{"formula": "Br-covered Ge(100) at 3.1 Br atoms/nm², starting from the clean p(2×2) buckled-dimer surface", "case": "reaction Br(g) → Br(surface), 1.28 nm² cell", "xc": "r2SCAN+rVV10", "remark": "this method missed its lab check on metals", "mean ΔE_rxn from zero up to this coverage [eV]": -3.18}
{"formula": "O-modified H:Si0.5Ge0.5(100)-(2×1) (19.6 O adsorbed per nm², initially one H per dimer atom)", "case": "reaction 1/2 O2(g) → O(surface), 1.23 nm² cell", "xc": "rev-vdW-DF2//r2SCAN+rVV10", "remark": "r2SCAN+rVV10 missed its lab check on metals; a rebuilt layer, which a real surface needn't reach; one random arrangement of the alloy", "mean ΔE_rxn from zero up to this coverage [eV]": -3.61, "avg. reaction energy, initial coverage 13.1 nm⁻², final coverage as stated [eV]": -3.44}
{"formula": "anatase TiO2(101) following replacement of oxygen by bromine on the bare surface, 2.6 O/nm² removed and 2 Br added per O", "case": "reaction O(surface) + 2 HBr(g) → 2 Br(surface) + H2O(g), 1.16 nm² cell", "xc": "r2SCAN+rVV10", "remark": "not checked against measurements", "mean ΔE_rxn from zero up to this coverage [eV]": -1.13, "avg. reaction energy, initial coverage 1.7 nm⁻², final coverage as stated [eV]": -1.18}
{"formula": "I/Cu(100) with 3.9 I atoms nm⁻² adsorbed on the originally clean surface", "case": "reaction HI(g) → I(surface) + 1/2 H2(g), 1.01 nm² cell", "xc": "rev-vdW-DF2//r2SCAN+rVV10", "remark": "r2SCAN+rVV10 missed its lab check", "mean ΔE_rxn from zero up to this coverage [eV]": -1.94}
{"formula": "Cl adsorbed on clean InP(110), coverage 12.2 nm⁻²", "case": "reaction 1/2 Cl2(g) → Cl(surface), 1.47 nm² cell", "xc": "HSE06//r2SCAN+rVV10", "remark": "r2SCAN+rVV10 missed its lab check on metals; a rebuilt layer, which a real surface needn't reach", "mean ΔE_rxn from zero up to this coverage [eV]": -1.47, "avg. reaction energy, initial coverage 10.9 nm⁻², final coverage as stated [eV]": -1.50}
{"formula": "OH-covered amorphous HfO2 (6.7 nm⁻²) at a HF coverage of 3.3 nm⁻²", "case": "reaction HF(g) → HF(surface, split or whole), 1.20 nm² cell", "xc": "RPBE//r2SCAN+rVV10", "remark": "not checked against measurements; a rebuilt layer, which a real surface needn't reach; one patch of a glass that a learned potential made", "mean ΔE_rxn from zero up to this coverage [eV]": -0.99, "avg. reaction energy, initial coverage 1.7 nm⁻², final coverage as stated [eV]": -0.74}
{"formula": "Cl/Ir(111) with 5.2 Cl atoms nm⁻² adsorbed on the originally clean surface", "case": "reaction Cl(g) → Cl(surface), 0.76 nm² cell", "xc": "RPBE//r2SCAN+rVV10", "remark": "r2SCAN+rVV10 missed its lab check", "mean ΔE_rxn from zero up to this coverage [eV]": -2.43}
{"formula": "hydroxylated bixbyite Y2O3(111), with 3.1 bridging OH per nm², after replacing 1.0 OH per nm² by Cl", "case": "reaction OH(surface) + 1/2 Cl2(g) → Cl(surface) + 1/2 O2(g) + 1/2 H2(g), 1.94 nm² cell", "xc": "r2SCAN+rVV10", "remark": "not checked against measurements", "mean ΔE_rxn from zero up to this coverage [eV]": 0.44}
{"formula": "α-quartz SiO2(0001) with 9.7 geminal silanols per nm², after replacing 0.7 OH per nm² by Cl", "case": "reaction OH(surface) + HCl(g) → Cl(surface) + H2O(g), 1.44 nm² cell", "xc": "r2SCAN+rVV10", "remark": "not checked against measurements", "mean ΔE_rxn from zero up to this coverage [eV]": 0.49}
{"formula": "rearranged form of bare β-Ga2O3(010), after replacing 7.3 O per nm² by S", "case": "reaction O(surface) + 1/2 S2(g) → S(surface) + 1/2 O2(g), 1.37 nm² cell", "xc": "rev-vdW-DF2//r2SCAN+rVV10", "remark": "not checked against measurements; a rebuilt layer, which a real surface needn't reach", "mean ΔE_rxn from zero up to this coverage [eV]": 0.87}
{"formula": "rearranged form of bare C54-TiSi2(001), after adsorbing 3.8 Cl per nm²", "case": "reaction 1/2 Cl2(g) → Cl(surface), 1.57 nm² cell", "xc": "RPBE//r2SCAN+rVV10", "remark": "not checked against measurements; a rebuilt layer, which a real surface needn't reach", "mean ΔE_rxn from zero up to this coverage [eV]": -2.32, "avg. reaction energy, initial coverage 0.6 nm⁻², final coverage as stated [eV]": -2.38}
{"formula": "initially bare AlN(10-10), after adsorbing 13.0 F per nm²", "case": "reaction HF(g) → F(surface) + 1/2 H2(g), 0.93 nm² cell", "xc": "rev-vdW-DF2//r2SCAN+rVV10", "remark": "not checked against measurements; a rebuilt layer, which a real surface needn't reach; not fully relaxed", "mean ΔE_rxn from zero up to this coverage [eV]": -1.16}
{"formula": "otherwise bare (10-10) surface of β-Si3N4 with 9.1 Cl adatoms per nm²", "case": "reaction Cl(g) → Cl(surface), 1.32 nm² cell", "xc": "RPBE//r2SCAN+rVV10", "remark": "not checked against measurements; a rebuilt layer, which a real surface needn't reach", "mean ΔE_rxn from zero up to this coverage [eV]": -2.44}
{"formula": "rearranged variant of OH/a-InGaZnO4 after 6.9 Br-for-OH substitutions per nm²", "case": "reaction OH(surface) + HBr(g) → Br(surface) + H2O(g), 1.16 nm² cell", "xc": "rev-vdW-DF2//r2SCAN+rVV10", "remark": "not checked against measurements; a rebuilt layer, which a real surface needn't reach; one patch of a glass that a learned potential made", "mean ΔE_rxn from zero up to this coverage [eV]": -0.51, "avg. reaction energy, initial coverage 5.2 nm⁻², final coverage as stated [eV]": -0.20}
{"formula": "F adsorbed on clean TiN(100), coverage 8.4 nm⁻²", "case": "reaction F(g) → F(surface), 0.71 nm² cell", "xc": "RPBE//r2SCAN+rVV10", "remark": "not checked against measurements", "mean ΔE_rxn from zero up to this coverage [eV]": -4.81}
{"formula": "initially bare Al(111), after adsorbing 14.5 F per nm²", "case": "reaction F(g) → F(surface), 0.83 nm² cell", "xc": "r2SCAN+rVV10", "remark": "this method missed its lab check; a rebuilt layer, which a real surface needn't reach", "mean ΔE_rxn from zero up to this coverage [eV]": -5.60}
{"formula": "rearranged variant of OH/a-Al2O3 after 5.4 F-for-OH substitutions per nm²", "case": "reaction OH(surface) + HF(g) → F(surface) + H2O(g), 1.11 nm² cell", "xc": "rev-vdW-DF2//r2SCAN+rVV10", "remark": "not checked against measurements; a rebuilt layer, which a real surface needn't reach; one patch of a glass that a learned potential made", "mean ΔE_rxn from zero up to this coverage [eV]": -0.36, "avg. reaction energy, initial coverage 3.6 nm⁻², final coverage as stated [eV]": -0.21}
{"formula": "initially bare wurtzite ZnO(10-10) with 3.0 × 10¹⁴ O cm⁻² replaced by S", "case": "reaction O(surface) + H2S(g) → S(surface) + H2O(g), 1.34 nm² cell", "xc": "RPBE//r2SCAN+rVV10", "remark": "not checked against measurements", "mean ΔE_rxn from zero up to this coverage [eV]": -1.09, "avg. reaction energy, initial coverage 1.5 nm⁻², final coverage as stated [eV]": -1.08}
{"formula": "initially bare Rh(100), after adsorbing 20.9 O per nm²", "case": "reaction H2O(g) → O(surface) + H2(g), 1.15 nm² cell", "xc": "rev-vdW-DF2//r2SCAN+rVV10", "remark": "r2SCAN+rVV10 missed its lab check; a rebuilt layer, which a real surface needn't reach; its electronic state is in doubt; r2SCAN+rVV10's magnetism here may be an artefact; this coverage is unstable against its neighbours, or a lower structure was missed", "mean ΔE_rxn from zero up to this coverage [eV]": 1.00}
{"formula": "Mo(110) with 7.2 × 10¹⁴ F atoms/cm² adsorbed onto its 0.5 ML (2×1) phase of threefold-hollow O", "case": "reaction 1/2 F2(g) → F(surface), 1.12 nm² cell", "xc": "rev-vdW-DF2//r2SCAN+rVV10", "remark": "r2SCAN+rVV10 missed its lab check; a rebuilt layer, which a real surface needn't reach", "mean ΔE_rxn from zero up to this coverage [eV]": -3.72, "avg. reaction energy, initial coverage 3.6 nm⁻², final coverage as stated [eV]": -3.64}
{"formula": "hydroxylated m-ZrO2(-111) [4.5 bridging OH nm⁻², 3.0 OH nm⁻² → Br]", "case": "reaction OH(surface) + HBr(g) → Br(surface) + H2O(g), 1.33 nm² cell", "xc": "rev-vdW-DF2//r2SCAN+rVV10", "remark": "not checked against measurements", "mean ΔE_rxn from zero up to this coverage [eV]": -0.48, "avg. reaction energy, initial coverage 1.5 nm⁻², final coverage as stated [eV]": -0.32}
{"formula": "Si(111), with one Cl on each top Si atom, after adsorbing 10.4 Cl per nm²", "case": "reaction Cl(g) → Cl(surface), 1.15 nm² cell", "xc": "RPBE//r2SCAN+rVV10", "remark": "r2SCAN+rVV10 missed its lab check on metals; a rebuilt layer, which a real surface needn't reach", "mean ΔE_rxn from zero up to this coverage [eV]": -2.52}
{"formula": "I adsorbed on clean RuAl(110), coverage 12.0 nm⁻²", "case": "reaction I(g) → I(surface), 1.00 nm² cell", "xc": "RPBE//r2SCAN+rVV10", "remark": "r2SCAN+rVV10 missed its lab check; a rebuilt layer, which a real surface needn't reach; r2SCAN+rVV10's magnetism here may be an artefact", "mean ΔE_rxn from zero up to this coverage [eV]": -1.66}
{"formula": "S/Ru(0001) with 5.3 S atoms nm⁻² adsorbed on the originally clean surface", "case": "reaction S(g) → S(surface), 0.76 nm² cell", "xc": "RPBE//r2SCAN+rVV10", "remark": "r2SCAN+rVV10 missed its lab check", "mean ΔE_rxn from zero up to this coverage [eV]": -5.09}